{"formula": "TlScS2", "sg": "P63/mmc", "case": "Sn substituting for Sc, under +1% of biaxial strain in the (0001) plane, 1 in 8", "xc": "DFT (PBEsol)", "substitution energy [eV]": 4.2}